First-principles data

formula  space group  case  theory  remark  overall reaction energy per atom removed [eV]
InF3 (01-12)  -  reaction In* + 3 F* + 3 SiI4(g) → In vacancy + InI3(g) + 3 SiFI3(g) at a top In atom (originally bonded to 6 F), 1.17 nm² cell  HSE06-D3(BJ)//r2SCAN+rVV10  r2SCAN+rVV10 missed its lab check on which materials etch  0.47
bulk solid phase of ZrF4  C2/c  etch reaction ZrF4(s) + 3 Hacac(g) → ZrF(acac)3(g) + 3 HF(g)  r2SCAN+rVV10  -  2.39
β-ZrF4(-111)  -  reaction Zr* + 4 F* + 2 HBr(g) → Zr vacancy + ZrF2Br2(g) + 2 HF(g) at a top Zr atom (originally bonded to 6 F), 1.80 nm² cell  RPBE//r2SCAN+rVV10  r2SCAN+rVV10 missed its lab check on which materials etch  0.99
fluorinated (-111) surface of monoclinic ZrO2 with 18.0 F atoms per nm²  -  reaction Zr* + 4 F* + 4 Ga(NMe2)3(g) → Zr vacancy + Zr(NMe2)4(g) + 4 GaF(NMe2)2(g) at a top Zr atom (originally bonded to already come out onto the surface, 6.4 Å from its site, and has 6 F), in a rebuilt form of the surface, 1.33 nm² cell  ωB97M-V//r2SCAN+rVV10  r2SCAN+rVV10 missed its lab check on which materials etch; the surface has many rebuilt forms, and lower ones may exist; the surface is metastable, as it has a lower form  4.67
bulk solid phase of NiCl2  R-3m  etch reaction NiCl2(s) + H(Me2amd)(g) → NiCl(Me2amd)(g) + HCl(g) (Me2amd = N,N'-dimethylacetamidinate)  rev-vdW-DF2//r2SCAN+rVV10  only r2SCAN+rVV10 has a lab check's verdict  2.12
pristine MgO(100) surface  -  reaction Mg* + 2 HCl(g) + PMe3(g) → Mg vacancy holding 2 H + MgCl2(PMe3)(g) at a top Mg atom (originally bonded to 5 O), 1.41 nm² cell  rev-vdW-DF2//r2SCAN+rVV10  not checked against measurements  -0.02
bulk solid phase of SnF4  I4/mmm  etch reaction SnF4(s) + 2 HNMe2(g) → SnF2(NMe2)2(g) + 2 HF(g)  rev-vdW-DF2//r2SCAN+rVV10  only r2SCAN+rVV10 has a lab check's verdict  2.17
(01-12) surface of α-AlF3 at its pentacoordinate site  -  reaction Al* + 3 F* + 2 HCl(g) → Al vacancy + AlFCl2(g) + 2 HF(g) at a top Al atom (originally bonded to 5 F), 1.92 nm² cell  HSE06-D3(BJ)//r2SCAN+rVV10  r2SCAN+rVV10 missed its lab check on which materials etch  5.54